{"formula": "PrNi2As2", "sg": "P4/nmm", "case": "(112) surface", "xc": "RPBE", "remark": "on (112), nearest to Ni", "RPBE energy barrier for CO2 dissociation from the molecularly adsorbed state [eV]": 1.31, "E_a(CO2(g) dissociative adsorption, RPBE) [eV]": 0.73, "RPBE energy of CO2 fragments coadsorbed on neighboring sites [eV]": 0.18, "RPBE energy of the CO2 dissociation transition state relative to the gas-phase molecule and clean surface [eV]": 0.73}
{"formula": "K2Pt2In", "sg": "Immm", "case": "(100) surface", "xc": "RPBE", "remark": "on (100), C next to Pt, O to In and K", "RPBE energy barrier for CO2 dissociation from the molecularly adsorbed state [eV]": 1.38, "E_a(CO2(g) dissociative adsorption, RPBE) [eV]": 0.70, "RPBE energy of CO2 fragments coadsorbed on neighboring sites [eV]": 0.54, "RPBE energy of the CO2 dissociation transition state relative to the gas-phase molecule and clean surface [eV]": 0.70}